Simulation summary

LDA (VWN) predicts that MnNiCo2Pd12 in I4/mmm (remark: doubtful: it includes the strain energy of another functional's geometry) has an enthalpy of mixing ΔH_mix from the P4/mmm end members MnCoPd6 and NiCoPd6 of -1.428 meV per atom.